| Formula | Space group | Functional | Remark | E$_{form}$ [eV atom⁻¹] | expt. |
|---|---|---|---|---|---|
| Ge$_2$Ga$_2$Se$_5$ | P$\bar{3}$m1, #164 | rev-vdW-DF2 | - | -0.36 | - |
| HfZr$_2$VN$_4$ | Pmm2, #25 | DFT (PBEsol) | - | -1.72 | - |
| TiCoGeSi3 | C2 | DFT (PBEsol) | - | -0.28 | - |
| GeSi$_2$O$_6$ | C222, #21 | DFT (PBEsol) | - | -2.44 | - |
| MgZn$_2$O$_3$ | P3m1, #156 | BLYP | doubtful: it includes the strain energy of another functional's geometry | -1.97 | - |
| RuPdSi$_2$ | P2$_1$, #4 | DFT (PBEsol) | - | -0.66 | - |
| W$_3$CrFe$_8$ | P3m1, #156 | DFT (PBE) | doubtful | 0.02 | - |
| Mg$_2$LaTaO$_6$ | P4/mmm, #123 | SevenNet-l3i5 (machine-learned potential) | - | -1.99 | - |
| Sn$_4$S$_4$Se$_3$Te | Pm, #6 | rev-vdW-DF2 | - | -0.38 | - |
| NaHNb$_2$O$_6$ | R3, #146 | SevenNet-0 (machine-learned potential) | - | -2.08 | - |
| Ge$_2$Ga$_2$Te$_5$ | P$\bar{3}$m1, #164 | PET-OMat-S (machine-learned potential) | doubtful: it includes the strain energy of another functional's geometry | -0.13 | - |
| GaBNSb | R3m | PET-OMat-S (machine-learned potential) | doubtful: it includes the strain energy of another functional's geometry | 0.08 | - |
| K$_2$PbSnBr$_6$ | P4/mmm, #123 | DFT (PBE) | - | -1.24 | - |
| Zr4WC5 | R-3m | DFT (PBE) | doubtful: it includes the strain energy of another functional's geometry | -0.73 | - |
| Sc$_2$InN$_3$ | I4/mmm, #139 | AM05 | doubtful: it includes the strain energy of another functional's geometry | -1.19 | - |
| SbAlPAs | Pmn2$_1$, #31 | optB88-vdW | doubtful: it includes the strain energy of another functional's geometry | -0.12 | - |
| BaSrRu$_2$O$_6$ | Amm2, #38 | DFT (PBEsol) | doubtful: it includes the strain energy of another functional's geometry | -1.78 | - |
| Sr2NI | R-3m | DFT (PBE) | - | -1.15 | - |
| Hf$_5$ZrC$_2$N$_4$ | P$\bar{3}$m1, #164 | DFT (PBEsol) | - | -1.66 | - |
| WCu | R$\bar{3}$m, #166 | DFT (PBEsol) | - | 0.42 | - |
| FeTeSe | Pmn21 | DFT (PBEsol) | - | -0.34 | - |
| SnMoTe4 | P2/m | PET-OMat-S (machine-learned potential) | doubtful: it includes the strain energy of another functional's geometry | -0.09 | - |
| MgPb2Hg3S6 | P4/mmm | DFT (PBE) | - | -0.34 | - |
| hexagonal yttrium monoaluminate | P6$_3$/mmc, #194 | DFT (PBE) | - | -3.23 | YAlO3 (perovskite, Pnma): formation enthalpy -1813.4 kJ/mol (298 K) |